Simulation summary

With r²SCAN+rVV10, we obtain for hexagonal PdTe(10$\bar{1}$0) grown on cubic FeCo(110) a work of interfacial separation of 2.02 J/m^2, a closest atomic contact across the interface of 2.52 Å and a contact potential difference of -0.0353 eV.
With r²SCAN+rVV10, we obtain for cubic BaMoO$_3$(110) grown on orthorhombic LaInO$_3$(100) a closest atomic contact across the interface of 2.01 Å and an interface dipole of 0.141 eV.
Calculations on cubic SrO(100)/chalcopyrite CaGeN$_2$(100) with r²SCAN+rVV10 with HSE06 band edges yield a valence band offset ΔE$_v$ (positive if lower in the substrate) of -0.774 eV and a conduction band offset ΔE$_c$ (positive if lower in the substrate) of -0.00827 eV.
Calculations on L21 AlAu$_2$Sc with DFT-r2SCAN yield a ΔE$_f$ of -0.73 eV atom⁻¹.
Calculations on hexagonal AuSn(10$\bar{1}$0) on a benitoite-type BaTiSi$_3$O$_9$(0001) substrate with r²SCAN+rVV10 with HSE06 band edges (remark: this method failed a lab check: a barrier's change between two metals on one substrate) yield a Schottky barrier height for electrons of 1.92 eV and a Schottky barrier height for holes of 3.15 eV.
Calculations on tetragonal BiOI(001) grown on Ruddlesden-Popper Ca$_3$Ti$_2$O$_7$(100) with r²SCAN+rVV10 yield a work of interfacial separation of 0.335 J/m^2, a closest atomic contact across the interface of 3.40 Å and an interface dipole of -0.139 eV.
Calculations on P6322 Ni3N(0001) on Pm-3m BaMoO3(110) with r²SCAN+rVV10 yield a work of interfacial separation of 2.31 J/m^2, a closest atomic contact across the interface of 1.76 Å and a contact potential difference of 2.13 eV.
Calculations on tetragonal Ta$_2$Si(211) grown on orthorhombic PtSi(011) with r²SCAN+rVV10 yield a work of interfacial separation of 3.20 J/m^2, a closest atomic contact across the interface of 2.31 Å and a contact potential difference of -0.601 eV.